When intermetallic Pt2Co4NiAl7 (#6) is calculated with TPSS, the density of states within about 0.4 eV of the Fermi level is 0.364 states/eV per atom, the spin polarisation near the Fermi level is 16.21 % and the largest spin moment on one atom is 0.742 μB.

We ran LDA on Mo substituting for V (next to 1 Rh and 13 V) in V7Rh (I4/mmm) (1 in 28) and found that its density of states within about 0.4 eV of the Fermi level is 0.970 states/eV per atom.

When ordered Pd2ZnSn0.5Ge0.5 (#123) is calculated with PBEsol, the density of states within about 0.4 eV of the Fermi level is 0.379 states/eV per atom.

We ran r²SCAN on a neutral Hf vacancy (17-fold site) in Hf3Cu6Ga5 (C2/m) (28-atom cell) and found that its density of states within about 0.4 eV of the Fermi level is 0.419 states/eV per atom.

When SrRh2As2 (P21/c) is calculated with HSE06, the density of states within about 0.4 eV of the Fermi level is 0.267 states/eV per atom.

We ran r²SCAN+D3(BJ) on a neutral vacant Ru site in RuCl2Br (#9) (32-atom cell) and found that its density of states within about 0.4 eV of the Fermi level is 0.720 states/eV per atom.

We ran AM05 on an Al substitutional on Ni in rhombohedral Ni3C (4.17% Al) and found that its density of states within about 0.4 eV of the Fermi level is 0.566 states/eV per atom.

We ran r²SCAN+rVV10 on a Ta substitutional on W in W3NbCN3 (#187) (1 in 9) and found that its density of states within about 0.4 eV of the Fermi level is 0.312 states/eV per atom.

When a Pt substitutional on Ir in intermetallic Ti2Ir2Au (#127) (1 in 12) is calculated with r²SCAN, the density of states within about 0.4 eV of the Fermi level is 0.563 states/eV per atom.

When a neutral interstitial C atom in strontium copper nickel antimonide Sr2CuNi3Sb4 (#115) (30-atom cell) is calculated with HSE06, the density of states within about 0.4 eV of the Fermi level is 0.341 states/eV per atom.

When a Pt substitutional on Au (14-fold site) in calcium gold silicide CaAu6Si2 (#123) (1 in 24) is calculated with PBEsol, the density of states within about 0.4 eV of the Fermi level is 0.286 states/eV per atom.

We ran r²SCAN+rVV10 on a neutral vacant Al site in intermetallic Pt8PdAl2 (#2) (33-atom cell) and found that its density of states within about 0.4 eV of the Fermi level is 0.741 states/eV per atom.

When a C substitutional on N (site 4 of 4) in tantalum tungsten nitride Ta3W4N7 (#187) (14.3% C) is calculated with PBEsol, the density of states within about 0.4 eV of the Fermi level is 0.322 states/eV per atom.

When a K substitutional on Nb (8-fold site) in hexagonal Nb5Si3 (1 in 20) is calculated with r²SCAN+SOC, the density of states within about 0.4 eV of the Fermi level is 0.642 states/eV per atom.

When a Zn substitutional on Cu (site 1 of 3) in lanthanum nickel copper silicide La2NiCu3Si4 (#115) (1 in 9) is calculated with r²SCAN, the density of states within about 0.4 eV of the Fermi level is 0.339 states/eV per atom.

We ran HSE06 on intermetallic YPtPdIn (#216) and found that its density of states within about 0.4 eV of the Fermi level is 0.402 states/eV per atom.